Computed values

HSE06@PBE run on Ga2O3, (100) surface slab, approx. thickness 12 Å, Al instead of the outermost Ga finished: theoretical energy gap = 4.6 eV
r2SCAN run on SnGeSi in P3m1, neutral Si vacancy defect (VSi) (next to 3 Si and 1 Sn), 24-atom host supercell finished: D(E) averaged from about 0.4 eV below to about 0.4 eV above E_F = 0.230 states/eV per atom
r²SCAN+D4 run on eta2-CuAl, neutral Cu vacancy defect (VCu) (site 3 of 3), 30-atom host supercell finished: D(E) averaged from about 0.4 eV below to about 0.4 eV above E_F = 0.192 states/eV per atom
PBEsol run on ZnPd2La in P6_3/mmc, (10-10) facet, 3.8 Å thin film finished: average nearest-neighbor distance ⟨d_NN⟩ = 2.591 angstrom, z_max − z_min of the slab's atomic positions = 2.504 angstrom, min. internuclear distance = 2.588 angstrom
PBE run on GaCuSSe in P3m1, (11-20) facet, 5.9 Å thin film finished: surface energy per unit area = 0.2 J m-2
LDA run on AlInN2 in R3m, (11-20) facet, 9.9 Å thin film finished: VBM depth below vacuum = 5.5 eV
MACE-MPA-0 (machine-learned potential) run on NiPdGeSi in Pmm2 finished: heat of formation = -0.3 eV atom⁻¹
PBE run on Ta2SiC in P4/mmm finished: volume per atom = 14 Å³/atom
PBE run on Cs12O2Br5Cl3 in R32 (remark: doubtful) finished: hole conductivity effective mass (directional harmonic mean) = 5.982 m₀
PBE+D3 run on MgCdSe2 in I-42d, (110) surface, 8.5 Å film finished: VBM depth below vacuum = 6.0 eV
PBE run on Ir2YSi2 in I4/mmm, (100) facet, 10.0 Å thin film (remark: doubtful: it includes the strain energy of another functional's geometry) finished: surface energy per unit area = 2.0 J m-2
PBEsol run on cubic BaF2 in Fm-3m, Sr substituting for Ba, 1 in 8 (remark: doubtful: it includes the strain energy of another functional's geometry) finished: substitution energy = -0.1 eV
PBE+D3(BJ) run on MoSeTe in P-3m1, two-dimensional structure, N = 4 layers finished: VBM depth below vacuum = 4.8 eV
AM05 run on B2 AlNi in Pm-3m, (110) facet, 4.0 Å thin film (remark: doubtful: it includes the strain energy of another functional's geometry) finished: surface energy per unit area = 2.1 J m-2
PBE run on HfSi2 in Fddd finished: D(E) averaged from about 0.4 eV below to about 0.4 eV above E_F = 0.322 states/eV per atom
PET-OMat-S (machine-learned potential) run on TiSiO4 in Pmc2_1 finished: volume per atom = 20 Å³/atom